Computed values

intermetallic KPt (space group P6_3/mmc); PBE; ρ: 6.03 g/cm³; E_coh per atom: 3.22 eV per atom; Fermi-level density of states: 0.50 per eV per atom
CuScO2, doped with 10^20.7 cm⁻³ Mg, grown at 1100 °C with anion share 0.7 and copper share 1; HSE06 with PBEsol spin-orbit and vibrational shifts; acceptor level above the valence band maximum: 0.256 eV
actinium platinum silicide AcPt2Si2 (space group C2/m), (10-2) surface plane; r²SCAN; surface energy σ: 1.1 J/m^2
RbK3Se4 (space group C2); r2SCAN+rVV10; average volume per atom: 34 Å³/atom
intermetallic LaRhGa (101) surface (space group Pnma); PET-MAD, on structures that it relaxed and DFT didn't (remark: on (101), nearest to Rh); Ea(N2(g) dissociative adsorption, MLIP//MLIP): 0.16 eV; activation energy for N2* dissociation (ML potential energies and geometries): 1.01 eV; MLIP transition-state energy for N2 dissociation on MLIP-relaxed structures: 0.16 eV; machine-learned force field (MLFF) energy of side-by-side N2 dissociation products at MLFF-optimized geometries: -0.52 eV
BAs, doped with 10^19.2 cm⁻³ Be, grown at 900 °C with anion share 0.5; HSE (25% exact exchange, 33% in cubic BN); acceptor level above the valence band maximum: 0.0488 eV
strontium nitride SrN2 (space group I4/mmm); r²SCAN; calculated band-gap energy: 0.0 eV
kaolinite Al2Si2O9H4; DD-r2SCANH; calculated band-gap energy: 9.7 eV
Th4CN3 (space group Pm-3m); PBE; formation enthalpy: -1.2 eV per atom
Sn-doped HfO2 (isolated dopant, Δμ(O) = −4 eV); VASP (HSE06 single points, Freysoldt) (remark: Fermi level 2 eV below the conduction edge); energy cost of forming the defect: 2.61 eV
CuTlBrCl2 (space group I4/mcm); r2SCAN+rVV10; average volume per atom: 24 Å³/atom
TlPb2O2Br3 (space group C2/m); optB86b-vdW; magnetization M: 0.0 Bohr magnetons per atom